Simulation summary

At the ωB97X-D3(BJ) level, gaseous Pd(OH)(Me-amd)⁺ (doublet, cation of: (N,N'-dimethylacetamidinato)(hydroxo)palladium) shows an energy of zero-point vibrations of 3.926 eV.

At the r2SCAN+rVV10 level, Hf-substituted perovskite BaZrO3 (2 Hf on Zr sites per 8 formula units) (one quasi-random cell, stress-free, space group Cmcm) (remark: not checked against measurements; its symmetry isn't settled) shows a computed bandgap energy of 3.80 eV.

At the r²SCAN level, a Ga atom (bonded to 4 O; 3.11 Å from the defect) at interstitial H (charge +1; as a hydroxyl; nearest metals Ga at 2.4 Å, In at 2.6 Å, In at 2.7 Å, In at 2.9 Å and Ga at 3.1 Å) in amorphous In-Ga mixed oxide with a molar In-to-Ga ratio of 1:2 (remark: such values missed their lab check; a learned potential made the glass) shows a ⁷¹Ga C_Q of -24.1 MHz and an electric-field-gradient (EFG) asymmetry η of 0.63.

At the LC-ωPBE-D3(BJ)/SMD//B3LYP-D4 level, hydrolysis of the Si–N bond in the silicon nitride cluster model SiF3-N(SiH3)2 by water in aqueous solution (alt. to lowest path found, associative mechanism, pure H₂O, 4 additional explicit H₂O) (remark: this method missed its lab check; ωB97M-V's Si-N barriers are far below those from measured etch rates) shows a Gibbs free energy barrier at 25 °C (largest rise from the reactants or any preceding minimum) of 36.9 kJ mol⁻¹.

At the PBE0-D3(BJ)//ωB97X-D3(BJ) level, the gas-phase conversion of Sn(CH3)2I2 to Sn(CH3)I3 via protonolysis by HI with release of CH4 (remark: the same calculation in ωB97M-V missed its lab check on activation energies) shows an activation enthalpy at 298 K relative to the separated reactants on the singlet surface of 94.6 kJ mol⁻¹.

According to harmonic transition-state theory on rev-vdW-DF2, HF dissociation (HF* → F* + H*) on Mo3Si(110), Si terminated, at a F precoverage of 17.7 per nm² (surface cell area 1.35 nm²) (remark: this method missed its lab check on clean surfaces' barriers; the surface itself rearranges; the layer rearranges into a higher form than its reference, and a lower one may exist; the barrier may be too high, as the path starts above the reactants' lowest state) has a log10 of the reverse rate constant in s⁻¹ at 300 °C, per site at unit coverages of -0.6.

At the HISS level, Au incorporated on the Zr sublattice in monoclinic O2Zr [P2_1/c] (total spin moment of 1 μB in the 0 charge state and 0 μB in the -1 charge state) (remark: one charge is never the lowest (negative U); the host also self-traps holes; such values missed their lab check) shows a vertical luminescence energy for valence-band hole capture, initial defect charge -1 of 0.20 eV and a vertical excitation energy from the VBM to the defect level, initial charge state 0 of 3.24 eV.

At the optB88-vdW//rev-vdW-DF2 level, Rh(C2H4)2(C5H7O2) on O-precovered Rh(211) (7.9 O per nm²) (1.78 nm² cell, acac: acetylacetonate) (remark: the same calculation in rev-vdW-DF2 missed its lab check on clean surfaces; the surface itself rearranges; it binds differently on the clean surface) shows a shift in adsorption energy vs. the clean surface (positive if weaker) of 0.78 eV.

At the harmonic transition-state theory on r2SCAN+rVV10//rev-vdW-DF2 level, the reaction CH3CH2CH2* → CH3CH2CH* + H* on Ir(100) (remark: the same calculation in rev-vdW-DF2 missed its lab check on barriers) shows a log10 k_fwd (s⁻¹) at 200 °C of 13.0, a log10 k_fwd (s⁻¹) at 300 °C of 13.1, a log10 k_fwd (s⁻¹) at 400 °C of 13.1 and a log10 of the reverse rate constant in s⁻¹ at 300 °C, per site at unit coverages of 7.1.

According to r2SCAN+rVV10//rev-vdW-DF2, AlH(CH3) adsorbed on Al/Sc-terminated Al3Sc(111) precovered with 3.0 (Cp) per nm² (2.03 nm² cell) (remark: the same calculation in rev-vdW-DF2 missed its lab check on clean surfaces; the surface itself rearranges; may include a further rebuilding of the surface) has a formation energy relative to Al(s) and CH4(g) of -0.16 eV.

According to LAK, GaPtZr [P-62m] (remark: not checked against measurements; the lattice has imaginary phonons at 295 K in one or more functionals) has a combined area of the spin-up and spin-down Fermi surfaces of 11.0 Å⁻², a Fermi velocity averaged over the Fermi surface of 6.14 ×10⁵ m/s and an electronic density of states at the Fermi energy, N(EF) of 0.200 states/(eV atom).

At the optB88-vdW//rev-vdW-DF2 level, the elementary step H2* → 2H* on Mo(110) in the presence of 3.6 PF3* per nm² (surface cell area 1.12 nm²) (remark: the same calculation in rev-vdW-DF2 missed its lab check on clean surfaces' barriers; it may split as it lands) shows an activation barrier relative to the adsorbed reactant of 0.18 eV.

According to PBEsol, Pt at an interstitial site in cubic diamond (C) (lowest-energy structure on the migration pathway) (remark: a rival form or path lies close; the same calculation in r2SCAN missed its lab check) has an Ω_rel at q = 0 of 24.0 Å3.

At the TASK level, O_i near the SiO2/4H-SiC(11-20) interface (1.7 Å into the 4H-SiC from interface 2, bonded to 3 Si at charge +2, bonded to 1 C + 1 Si at charge -2) (remark: one site in one model; includes a wider rearrangement of the stack; the defect moves or rebonds away from this site; not converged with the cell's size; the same calculation in HSE06 missed its lab check) shows a spacing of the (q/q−1) and (q+1/q) charge transition levels, U_eff = ε(q/q−1) − ε(q+1/q), at q = +1 of -0.96 eV.

At the HSE06 on r2SCAN geometries level, an O atom (bonded to 3 In and 1 Zn; 2.69 Å from the defect) at an O vacancy with one H 2.1 Å away (charge -1; as H on metal; the missing O was bonded to 3 In; the metals nearest to the vacant site are In at 1.8 Å, In at 2.1 Å, In at 2.5 Å, In at 3.7 Å and In at 3.7 Å) in In-Ga-Zn oxide (amorphous, 3:1:2 metal atomic ratio) (remark: such values missed their lab check; a learned potential made the glass; the structure isn't a minimum in HSE06; it may ionize in a larger cell; metals trap two of the electrons, and in HSE06 such forms are almost never as stable as charge +1) shows an electric quadrupole coupling constant C_Q of the O-17 nucleus of 0.94 MHz.

At the r2SCAN+rVV10 + harmonic transition-state theory on rescaled r2SCAN geometries and vibrations level, N migration by the interstitial mechanism in Mo2C [Pbcn] (at rest N takes a site of C and pushes that atom out, in the fastest direction, along [001], under 1 bar each of NH3 and H2, as if the solution stayed dilute and no compound formed) (remark: not checked against measurements; the lowest interstitial has a host atom off its site, which may take a high barrier to reach; in the undisturbed crystal it would dissolve less, bind to vacancies more strongly and perhaps move faster; one saddle of the network is mostly a move of host atoms, with an assumed prefactor; reaching this path from the most stable site may cost more) shows a log₁₀ of the permeability Φ (atoms m⁻¹ s⁻¹) at 100 °C of -13.0, a log₁₀ of the permeability Φ (atoms m⁻¹ s⁻¹) at 400 °C of 3.3 and a log₁₀ of the permeability Φ (atoms m⁻¹ s⁻¹) at 800 °C of 11.1.